Within r²SCAN, NpGa₄ [No. 74] is found to have a Ga 4p orbital occupancy per atom of 1.8 and a gallium 4p band centre (filled states only, Fermi level at zero) of -3.54 eV.
Within r2SCAN shifted to the HSE06 gap, Ag₂InGaS₄ [No. 82] is found to have a RI at 589 nm (polarization ⊥ c) of 2.77 and an index of refraction along c at a wavelength of 589 nm of 2.65.
Ba₂CuSn₂F₁₄ [No. 15] was studied in r²SCAN, where its valence-band separation Ev1 − Ev2 within the VBM spin channel equals 0.00 eV and its energy distance to the opposite-spin VBM equals 0.41 eV.
LaPdGaN [No. 129] was studied in r²SCAN (remark: metallic, and in good metals electrons carry most of the heat), where its Wiedemann–Franz estimate of κe at room temperature equals 25 W/mK, its K/μ equals 2.40, its speed of sound (longitudinal) equals 4.95 km/s, its speed of sound (transverse waves) equals 2.56 km/s, its average sound velocity equals 2.86 km/s, its θ_Debye equals 328 K and its κL,min equals 0.83 W/mK.
Within r²SCAN, CuNiRhS₄ [No. 74] is found to have a mean atomic volume of 16.2 A^3/atom.
La6RuIrAu2 [P21/c] was studied in r²SCAN, where its Ir 5d orbital occupancy per atom equals 8.0, its iridium 5d band centre (filled states only, Fermi level at zero) equals -2.98 eV, its Au 5d orbital occupancy per atom equals 9.5 and its gold 5d band centre (filled states only, Fermi level at zero) equals -4.98 eV.
Li₃PrBi₂ [No. 164] was studied in r²SCAN, where its average Bader volume of Li equals 4.0 Å3, its average Bader volume of Pr equals 24.1 Å3 and its average Bader volume of Bi equals 54.0 Å3.
CoRu₃ [No. 187] was studied in r²SCAN, where its electronic DOS at the Fermi energy equals 0.81 per eV per atom.
Within r²SCAN, HfTi₂C [No. 65] is found to have a real part of the relative permittivity at 633 nm of -2.6 and a dielectric loss factor ε″ at 633 nm wavelength of 19.
Within r²SCAN, Y₂PtAl₃ [No. 166] is found to have an electric field gradient Vzz at Y of 2.68 ×10²¹ V/m², an asymmetry parameter of the electric field gradient at Y of 0.00, an electric field gradient Vzz at Al of 1.21 ×10²¹ V/m², an asymmetry parameter of the electric field gradient at Al of 0.50, an absolute value of the nuclear quadrupole coupling constant of aluminum of 4.29 MHz and a position of the highest-frequency peak in the aluminum NQR spectrum of 1.23 MHz.
Rb2K2CdAs2 [R-3m] was studied in r2SCAN+rVV10 shifted to the HSE06 gap, where its calculated absorption onset relative to the band gap equals 0.70 eV, its optical absorption edge at 10 μm⁻¹ (direct transitions only) equals 2.52 eV, its direct optical absorption coefficient α at λ = 589 nm equals 3.4 per μm and its photovoltaic efficiency limit of a 0.5 μm film from direct optical transitions equals 15.9 %.
The Mössbauer signal from 193Ir nuclei in Dy₂Ir₃Ge₅ [No. 72] was studied in r²SCAN, where its mean isomer shift δ with respect to metallic iridium equals -0.01 mm/s.